Calculated properties

formula	symmetry	system	functional	remark	result
quartz (silicon(IV) oxide)	P3221	sodium–boron complex (Na_i–B_Si), charge +1, spin 1/2, about C1 symmetry, nucleus: Na with 6 O at 2.20 to 2.62 Å, part of the defect, 2.26 Å from the atom with the most spin	PBEsol on HSE06 geometries	not fully relaxed	sodium-23 electric quadrupole coupling constant eQV_zz/h -3.79 MHz; spin-up minus spin-down electron count in the atom's Voronoi cell -0.001 electrons
zincite (zinc monoxide)	-	sodium–nitrogen complex (Na_Zn–N_O), charge -1, spin 1/2, about C3v symmetry, nucleus: Na with 3 O at 2.16 to 2.17 Å and 1 N at 2.30 Å, part of the defect, 2.3 Å from the atom with the most spin	HSE	-	sodium-23 electric quadrupole coupling constant eQV_zz/h 4.50 MHz; η 0.00; spin-up minus spin-down electron count in the atom's Voronoi cell 0.037 electrons; l = 0 projected spin population in the atom's PAW sphere 0.005 electrons; local p-channel spin population (PAW-sphere projection) 0.008 electrons